Simulation summary

PBEsol gives Pca2₁ Hf0.25Zr0.75O2 with 12.5% Al on cation sites, compensated by vacancies on 3.12% of O sites (fully relaxed (zero stress), one Zr21Hf7Al4O62 SQS realization, single ferroelectric domain, Voigt axes 1 ∥ long lattice vector and 3 ∥ P counted from fluorite) (remark: not checked against measurements; a more distorted form of the stress-free polar phase is lower) a stiffness coefficient C11 of 272 GPa, a stiffness coefficient C22 of 339 GPa, a stiffness coefficient C33 of 315 GPa, a stiffness coefficient C23 of 106 GPa, a stiffness coefficient C13 of 73 GPa and a stiffness coefficient C12 of 113 GPa.
r2SCAN+rVV10 predicts that wurtzite ZnO alloyed with Ca at 25% of the cation sites (film orientation (0001), +3% biaxial strain, single quasi-random Zn36Ca12O48 supercell, mono-domain) (remark: not checked against measurements) has a stiffness coefficient C11 of 169 GPa, a stiffness coefficient C12 of 109 GPa, a stiffness coefficient C13 of 94 GPa, a stiffness coefficient C33 of 116 GPa and a stiffness coefficient C44 of 45 GPa.
HSE06 predicts that wurtzite ZnS alloyed with Mg at 4.17% of the cation sites (zero external stress, random alloy modelled by one Zn46Mg2S48 SQS, no domain walls) (remark: not checked against measurements) has a stiffness coefficient C11 of 121 GPa, a stiffness coefficient C12 of 56 GPa, a stiffness coefficient C13 of 43 GPa, a stiffness coefficient C33 of 140 GPa and a stiffness coefficient C44 of 28 GPa.
r²SCAN gives polar o-phase ZrO2 (Pca2_1) doped with Sr on 3.12% of cation sites, with 1.56% of the O sites vacant for charge compensation and a further 1.56% vacant uncompensated (fully relaxed (zero stress), one Zr31SrO62 SQS realization, single ferroelectric domain, Voigt axes 1 ∥ long lattice vector and 3 ∥ P counted from fluorite) (remark: not checked against measurements) a stiffness coefficient C11 of 335 GPa, a stiffness coefficient C22 of 356 GPa, a stiffness coefficient C33 of 355 GPa, a stiffness coefficient C23 of 118 GPa, a stiffness coefficient C13 of 103 GPa and a stiffness coefficient C12 of 130 GPa.
PBEsol predicts that Pca2₁ HfO2 with 12.5% Y on cation sites, compensated by vacancies on 3.12% of O sites (single-domain (001) epitaxial film at +2% in-plane biaxial strain, single Hf28Y4O62 SQS, 1 ∥ long axis, 3 ∥ polarization defined relative to the fluorite phase) (remark: not checked against measurements) has a stiffness coefficient C11 of 224 GPa, a stiffness coefficient C22 of 323 GPa, a stiffness coefficient C33 of 331 GPa, a stiffness coefficient C23 of 100 GPa, a stiffness coefficient C13 of 71 GPa and a stiffness coefficient C12 of 64 GPa.
r²SCAN gives wurtzite ZnO:Ce with 2.08% cation-site substitution and 2.08% of cation sites vacant for charge compensation (zero external stress, random alloy modelled by one Zn46CeO48 SQS, no domain walls) (remark: not checked against measurements) a stiffness coefficient C11 of 189 GPa, a stiffness coefficient C12 of 114 GPa, a stiffness coefficient C13 of 101 GPa, a stiffness coefficient C33 of 211 GPa and a stiffness coefficient C44 of 34 GPa.
r²SCAN predicts that Ca-Ge co-doped wurtzite GaN with 12.5% Ca and 12.5% Ge on the cation sites (zero external stress, random alloy modelled by one Ga36Ca6Ge6N48 SQS, no domain walls) (remark: not checked against measurements) has a stiffness coefficient C11 of 290 GPa, a stiffness coefficient C12 of 123 GPa, a stiffness coefficient C13 of 97 GPa, a stiffness coefficient C33 of 305 GPa and a stiffness coefficient C44 of 79 GPa.
PBEsol gives polar orthorhombic (Pca21) HfO2 with Al on 6.25% of the cation sites, Gd on 6.25% of the cation sites and compensating vacancies on 3.12% of the O sites (stress-free, one quasi-random Hf28Al2Gd2O62 cell, single domain, axis 1 the long one and 3 along the polarization as counted from fluorite) (remark: not checked against measurements; the polar phase is strongly distorted) a stiffness coefficient C11 of 279 GPa, a stiffness coefficient C22 of 388 GPa, a stiffness coefficient C33 of 379 GPa, a stiffness coefficient C23 of 125 GPa, a stiffness coefficient C13 of 85 GPa and a stiffness coefficient C12 of 112 GPa.
LDA predicts that polar orthorhombic (Pca21) Hf0.5Zr0.5O2 with Y on 3.12% of the cation sites and F on 1.56% of the anion sites (stress-free, one quasi-random Zr16Hf15YO63F cell, single domain, axis 1 the long one and 3 along the polarization as counted from fluorite) (remark: not checked against measurements) has a stiffness coefficient C11 of 410 GPa, a stiffness coefficient C22 of 401 GPa, a stiffness coefficient C33 of 384 GPa, a stiffness coefficient C23 of 137 GPa, a stiffness coefficient C13 of 131 GPa and a stiffness coefficient C12 of 168 GPa.
PBEsol gives polar orthorhombic (Pca21) Hf0.5Zr0.5O2 with Ca on 6.25% of the cation sites and Ta on 12.5% of the cation sites (fully relaxed (zero stress), one Hf13Zr13Ta4Ca2O64 SQS realization, single ferroelectric domain, Voigt axes 1 ∥ long lattice vector and 3 ∥ P counted from fluorite) (remark: not checked against measurements) a stiffness coefficient C11 of 351 GPa, a stiffness coefficient C22 of 366 GPa, a stiffness coefficient C33 of 352 GPa, a stiffness coefficient C23 of 124 GPa, a stiffness coefficient C13 of 108 GPa and a stiffness coefficient C12 of 139 GPa.
r²SCAN predicts that polar orthorhombic (Pca21) HfO2 with La on 3.12% of the cation sites and V on 3.12% of the cation sites (stress-free, one quasi-random Hf30LaVO64 cell, single domain, axis 1 the long one and 3 along the polarization as counted from fluorite) (remark: not checked against measurements) has a stiffness coefficient C11 of 285 GPa, a stiffness coefficient C22 of 386 GPa, a stiffness coefficient C33 of 378 GPa, a stiffness coefficient C23 of 126 GPa, a stiffness coefficient C13 of 81 GPa and a stiffness coefficient C12 of 111 GPa.
PBEsol predicts that polar Pca2₁ ZrO2 with cation-site La and anion-site Cl fractions of 6.25% and 3.12% respectively (fully relaxed (zero stress), one Zr30La2O62Cl2 SQS realization, single ferroelectric domain, Voigt axes 1 ∥ long lattice vector and 3 ∥ P counted from fluorite) (remark: not checked against measurements) has a stiffness coefficient C11 of 323 GPa, a stiffness coefficient C22 of 331 GPa, a stiffness coefficient C33 of 318 GPa, a stiffness coefficient C23 of 110 GPa, a stiffness coefficient C13 of 94 GPa and a stiffness coefficient C12 of 132 GPa.